First-principles data

Compound & Symmetry & Functional & Result \\
\hline
orthorhombic yttrium selenide Y$_2$Se & Cmcm & r2SCAN+rVV10 & mass per unit volume 5.15 g/cc; decomposition energy (negative if stable) 13 meV atom⁻¹; cohesion energy 5.14 eV atom⁻¹; electronic density of states at the Fermi level N(E$_F$) 0.67 per eV per atom \\
monoclinic Ca$_2$O$_8$Te$_3$ & C2/c & r2SCAN & V/N 18.6 Å³ per atom \\